Ta3NbNi8Cu4 (Fmm2, No. 42) by r²SCAN → DOS within ~0.4 eV of EF 0.547 states/eV per atom, NbNi2Cu–TaNi2Cu mixing energy (Pmmn endmembers as reference) 0.051 meV atom⁻¹
Be17Hf2 (R-3m, No. 166), Ta_Hf defect, 1-in-4 replacement by HLE17 → DOS within ~0.4 eV of EF 0.169 states/eV per atom
C54 TiSi2 by LDA → DOS within ~0.4 eV of EF 0.376 states/eV per atom
HfPt4Se10 (P-3m1, No. 164), neutral H_i defect, 45-atom supercell by mBEEF → DOS within ~0.4 eV of EF 0.155 states/eV per atom
W2C (P-31m, No. 162), Cr_W defect, 1-in-18 replacement by HSE → DOS within ~0.4 eV of EF 0.446 states/eV per atom
Hf2CSb (R-3m, No. 166) by GGA-PBEsol → DOS within ~0.4 eV of EF 0.560 states/eV per atom
CaMg8Al4 (C2/m, No. 12), neutral Ca_i defect, 26-atom supercell by MS-B86bl → DOS within ~0.4 eV of EF 0.420 states/eV per atom
ZnW8N9 (R3m, No. 160), short dopant–dopant distance by GGA-PBEsol (remark: doubtful: the average over energy may be far from the value at the Fermi level itself, and can even change the other way) → DOS within ~0.4 eV of EF 0.402 states/eV per atom
9R-BaRuO3 (R-3m, No. 166), Bi_Ru defect (site 1 of 2), 1-in-6 replacement by HSE12s → DOS within ~0.4 eV of EF 0.326 states/eV per atom
TaNi2Au (Fmmm, No. 69) by BEEF-vdW → DOS within ~0.4 eV of EF 0.815 states/eV per atom
Y2InN (R-3m, No. 166), C_N defect, 1-in-7 replacement by OFR2 → DOS within ~0.4 eV of EF 0.520 states/eV per atom
Pd20Te7 (R-3), Cl substituting for Te (12-fold site), 1 in 14 by rMS-RPBEl → DOS within ~0.4 eV of EF 0.469 states/eV per atom
Mo4ReS5Se5 (P1) by HSE06+D3(BJ) → DOS within ~0.4 eV of EF 0.259 states/eV per atom, spin polarization near the Fermi level 13.01 %, largest on-site spin moment 0.492 μ_B
BaIn4Sb2 (C2/m, No. 12), neutral V_In defect (6-fold site), 28-atom supercell by GGA-PBEsol (remark: doubtful: the average over energy may be far from the value at the Fermi level itself, and can even change the other way) → DOS within ~0.4 eV of EF 0.420 states/eV per atom
Hf2Ta2V3C7 (R3m) by v2-sregTM → DOS within ~0.4 eV of EF 0.370 states/eV per atom
Sr3FeN3 (P63/m, No. 176), neutral V_Fe defect, 28-atom supercell by HSE → DOS within ~0.4 eV of EF 0.116 states/eV per atom, total magnetic moment per cell 0.000 μ_B, largest on-site spin moment 1.889 μ_B
Heusler Co2MnGa by r²SCAN → DOS within ~0.4 eV of EF 0.735 states/eV per atom, spin polarization near the Fermi level 15.88 %, largest on-site spin moment 2.977 μ_B; vs lab value: ordered moment 3 μB (L21, for Mn)
anticotunnite Mg2Si, Ba_Mg defect (12-fold site), 1-in-16 replacement by HSE → DOS within ~0.4 eV of EF 0.229 states/eV per atom
Ag2AlTeSe4 (P1, No. 1), Ge_Al defect, 1-in-4 replacement by GAM → DOS within ~0.4 eV of EF 0.403 states/eV per atom
Ag4TeSe3S2 (Cm, No. 8) by SG4 → DOS within ~0.4 eV of EF 0.382 states/eV per atom, Ag2Te2S–Ag2Se2S mixing energy (C2/m endmembers as reference) -6.271 meV atom⁻¹
SrGa3Al4 (P4/mmm), Ge substituting for Al, 1 in 16 by r²SCAN → DOS within ~0.4 eV of EF 0.251 states/eV per atom
HfTiV2Ge2 (I4mm, No. 107) by LDA → DOS within ~0.4 eV of EF 0.643 states/eV per atom
Y2BiTe (R-3m, No. 166), neutral V_Te defect, 28-atom supercell by HSE → DOS within ~0.4 eV of EF 0.374 states/eV per atom
Ba3Bi4O12 (Im-3, No. 204), neutral Bi_i defect, 38-atom supercell by r²SCAN → DOS within ~0.4 eV of EF 0.071 states/eV per atom
CsCl-type CoSi (Pm-3m), Zn substituting for Co, 12.5% Zn by GGA-PBEsol → DOS within ~0.4 eV of EF 0.760 states/eV per atom, total magnetic moment per cell 0.003 μ_B, largest on-site spin moment 0.001 μ_B
AuTeH (P-1, No. 2) by HSE06+D3(BJ) → DOS within ~0.4 eV of EF 0.093 states/eV per atom
Ta3CrSe8 (P-6m2) by rMS-RPBEl (remark: not the ground state) → DOS within ~0.4 eV of EF 0.582 states/eV per atom, spin polarization near the Fermi level 12.98 %, largest on-site spin moment 2.676 μ_B
AuCu (P-3m1, No. 164) by r2SCAN+rVV10 (remark: doubtful) → DOS within ~0.4 eV of EF 0.303 states/eV per atom
Al8C3N4 (R-3m, No. 166), Br_N defect (site 2 of 2), with 25% bromine by LDA → DOS within ~0.4 eV of EF 0.127 states/eV per atom
YCo2AlC (Cmcm) by BLYP → DOS within ~0.4 eV of EF 0.621 states/eV per atom
MgPd9Cu2 (P4/mmm, No. 123) by r²SCAN → DOS within ~0.4 eV of EF 0.846 states/eV per atom
SrMgAgZn (R3m), neutral Mg-on-Ag antisite, 32-atom cell by SG4 → DOS within ~0.4 eV of EF 0.569 states/eV per atom